When a slab cut parallel to the (10-10) plane of Pt2Fe (thickness ~13 Å, Ru replacing the outermost Fe atoms) is calculated with HSE06 hybrid DFT, the calculated electronic band gap is 0.00 eV.
We ran r2SCAN meta-GGA on trigonal ZnRhTi(11-20) (space group P-3m1, #164) (6.5 Å slab) and found that its calculated electronic band gap is 0.00 eV.